{"formula": "cubic Sc2Rh6B", "sg": "#225", "xc": "DFT-r2SCAN", "net spin moment [μB per atom]": 0.0}
{"formula": "rhombohedral CsKCr2Te4", "sg": "#166", "xc": "DFT-r2SCAN", "net spin moment [μB per atom]": 0.0}
{"formula": "orthorhombic aluminum arsenate (AlAsO4)", "sg": "#30", "xc": "DFT-r2SCAN", "net spin moment [μB per atom]": 0.0}
{"formula": "trigonal CsAs3O6", "sg": "#164", "xc": "r2SCAN+rVV10", "net spin moment [μB per atom]": 0.0}